DFT results

Crystal & Symmetry & Method & Result \\
\hline
CNTi8 & Fm-3m & DFT (LDA) & DOS within ~0.4 eV of E_F 1.209 states/eV per atom \\
BaGe2PtSb & Fmm2 & LAK & DOS within ~0.4 eV of E_F 0.257 states/eV per atom \\
CuSc2CrO6 (copper scandium chromium oxide) & C2/m & DFT (PBEsol) & DOS within ~0.4 eV of E_F 0.394 states/eV per atom; spin polarisation in the vicinity of the Fermi level 66.90 %; maximum spin magnetic moment on a single atom 1.524 μ_B \\
InPbTe (indium lead telluride) & C2/m & HISS & DOS within ~0.4 eV of E_F 0.127 states/eV per atom \\
Zr6Ti4CuAg & I4/mmm & HISS & DOS within ~0.4 eV of E_F 0.753 states/eV per atom; maximum phonon frequency at Γ (simulation cell) 242.3 1/cm \\
Mo-Al compound MoAl3 & Fmmm & MS2 & DOS within ~0.4 eV of E_F 0.699 states/eV per atom \\
BGaIn2P2Sb2 & Pmm2 & optB88-vdW & DOS within ~0.4 eV of E_F 0.143 states/eV per atom \\
Ca-Au-Li compound CaAuLi & Cm & DFT (r2SCAN) & DOS within ~0.4 eV of E_F 0.457 states/eV per atom \\